crystal  space group  theory  result
RbK2Sn2Br7  Imm2  r2SCAN+rVV10  energy spacing of the two uppermost valence bands 0.41 eV
Ru4RhPt4  I4/mmm  DFT-r2SCAN  PDOS(EF) of ruthenium 4d orbitals per eV per atom of Ru 1.16; PDOS(EF) of rhodium 4d orbitals per eV per atom of Rh 1.05; PDOS(EF) of platinum 5d orbitals per eV per atom of Pt 0.51
Cs3In2I7  I4/mmm  DFT-HSE06  theoretical band gap including spin-orbit coupling 0.00 eV
Li2CeBr6  P-31m  r2SCAN+rVV10  5d orbital population per Ce atom (occupied states) 2.0; 4f orbital population per Ce atom (occupied states) 1.0; occupied Ce 4f band center relative to the valence band maximum -0.57 eV; 4p orbital population per Br atom (occupied states) 5.4; occupied Br 4p band center relative to the valence band maximum -1.12 eV
ordered ScMg0.25Zn0.75  P4/mmm  DFT-r2SCAN  DOS at EF 0.80 per eV per atom
TlSrI3  Cmcm  r2SCAN+rVV10  electron m* (∥ a) 0.40 m_e; effective mass of electrons along the crystallographic c axis 0.68 m_e; me*[010] 0.71 m_e
La2In5Sn  Pbam  DFT-r2SCAN  principal component of the electric field gradient at the lanthanum site 1.16 ×10²¹ V/m²; ηQ(La) 0.17; absolute value of the nuclear quadrupole coupling constant of lanthanum 5.78 MHz; highest nuclear quadrupole resonance frequency of lanthanum 1.23 MHz; principal component of the electric field gradient at the tin site 21.8 ×10²¹ V/m²; ηQ(Sn) 0.12
hafnium oxide phosphate (Hf2O(PO4)2)  Cmce  DFT-r2SCAN  energy spacing of the two uppermost valence bands 0.00 eV
Rh3PtZn4  R-3m  DFT-r2SCAN  average partial charge on rhodium by Bader partitioning -0.44 e; average partial charge on platinum by Bader partitioning -0.79 e; average partial charge on zinc by Bader partitioning 0.53 e
Na2USnSe4  P2/m  r2SCAN+rVV10  enthalpy of formation -1.24 eV per atom
BaSrPt8B2  P6/mmm  DFT-r2SCAN  interband ε2 averaged over 800–2500 nm 34
SrPdGa2Ge  Imm2  DFT-r2SCAN  enthalpy of formation -0.61 eV per atom
NbFeCo  Imma  DFT-r2SCAN  DOS at EF 0.82 per eV per atom
In5Se  P4/mmm  DFT-r2SCAN  C11 62.5 GPa; C12 25.0 GPa; C13 20.3 GPa; C33 49.3 GPa; C44 9.0 GPa; C66 3.8 GPa
YPt2CuAl  I-4m2  DFT-r2SCAN  Bader volume averaged over Y sites 14.5 Å^3; Bader volume averaged over Pt sites 26.8 Å^3; Bader volume averaged over Cu sites 13.8 Å^3; Bader volume averaged over Al sites 6.7 Å^3
Sc5SiSe4  I4/m  DFT-r2SCAN  3d orbital population per Sc atom (occupied states) 1.9; normalized first moment of the occupied Sc 3d projected density of states about EF -3.16 eV; 3p orbital population per Si atom (occupied states) 3.4; normalized first moment of the occupied Si 3p projected density of states about EF -2.41 eV; 4p orbital population per Se atom (occupied states) 4.8; normalized first moment of the occupied Se 4p projected density of states about EF -5.00 eV
Hf4GePN2  P-6m2  DFT-r2SCAN  color coordinate L* 80; CIELAB red-green coordinate a* -1; CIELAB b* 4; chroma C* 4
Y2MnIr4P3  P-4m2  DFT-r2SCAN  principal component of the electric field gradient at the yttrium site -3.76 ×10²¹ V/m²; ηQ(Y) 0.28; principal component of the electric field gradient at the manganese site -1.54 ×10²¹ V/m²; ηQ(Mn) 0.00; absolute value of the nuclear quadrupole coupling constant of manganese 12.3 MHz; highest nuclear quadrupole resonance frequency of manganese 3.68 MHz
Al2SiS  I-42d  DFT-r2SCAN  enthalpy of formation -0.44 eV per atom
CaNp(PO4)2  C2  DFT-r2SCAN  mean atomic volume 12.6 Å³/atom
C12H14Cr2N2O7  P21  r2SCAN+rVV10  theoretical VBM–CBM gap 3.12 eV
CdC2O2N2H6I2  P-1  r2SCAN+rVV10  distance between the nearest nitrogen and hydrogen atoms 1.01 Å; distance between the nearest carbon and hydrogen atoms 1.10 Å; distance between the nearest carbon and oxygen atoms 1.25 Å; distance between the nearest cadmium and oxygen atoms 2.35 Å; distance between the nearest hydrogen and iodine atoms 2.91 Å
ZrTiPdAg  P4mm  DFT-r2SCAN  absolute value of the nuclear quadrupole coupling constant of titanium 9.46 MHz; highest nuclear quadrupole resonance frequency of titanium 2.03 MHz; principal component of the electric field gradient at the palladium site -8.30 ×10²¹ V/m²; ηQ(Pd) 0.00; absolute value of the nuclear quadrupole coupling constant of palladium 132 MHz; highest nuclear quadrupole resonance frequency of palladium 39.7 MHz
CsPaSe2Cl  P21/m  DFT-HSE06  theoretical VBM–CBM gap 2.36 eV